First-principles data

Crystal  Space group  Case  Method  Remark  Substitution energy E_sub [eV]
Pd2Ge  P31m  In substituting for Pd (11-fold site), 1 in 18  optPBE-vdW  doubtful: it includes the strain energy of another functional's geometry  1.0
Ba2GaNbO6  P4/mmm  N substituting for O (next to 1 Ga and 1 Nb), 1 in 24  SevenNet-l3i5 (machine-learned potential)  -  4.4
trigonal Hg3 Mg1 Te6 Zn2  P3m1  gallium-for-mercury substitution (Ga_{Hg}) (site 1 of 3), site fraction 1/9  PET-OMAD-S+D3(BJ) (machine-learned potential)  -  -0.3
Au2Cu3Zn3  Pmmm  Cd substituting for Cu (next to 4 Au, 4 Cu and 4 Zn), 1 in 12  HSE06  -  0.2
tetragonal Pt1 S1  P42/m  tantalum-for-platinum substitution (Ta_{Pt}) (site 1 of 3), site fraction 1/16  PBEsol  -  0.6
BaRuO4  P21/c  S substituting for O (site 4 of 4), 1 in 16  r2SCAN+rVV10  -  1.6
tetragonal Ag2 B1 In1 Se4  I-4  gallium-for-indium substitution (Ga_{In}), site fraction 1/4  PET-OMat-S (machine-learned potential)  -  -0.1
rhombohedral Ac1 H6 Rh1  R-3m  nickel-for-rhodium substitution (Ni_{Rh}), site fraction 1/4  r2SCAN+rVV10  -  1.6
cubic Ag3 As1 O4  P-43n  titanium-for-arsenic substitution (Ti_{As}), site fraction 1/4  LDA  doubtful: it includes the strain energy of another functional's geometry  -4.7
cubic Pd7 Rh1  Fm-3m  manganese-for-rhodium substitution (Mn_{Rh}), site fraction 1/4  r2SCAN  doubtful: it includes the strain energy of another functional's geometry  -2.0
Zr2IrP  P-1  Ti substituting for Zr (next to 3 Ir and 4 P), 1 in 16  r2SCAN  -  0.6
Mg2Si  Pnma  Cu substituting for Mg (12-fold site), 1 in 16  optB86b-vdW  doubtful: it includes the strain energy of another functional's geometry  0.3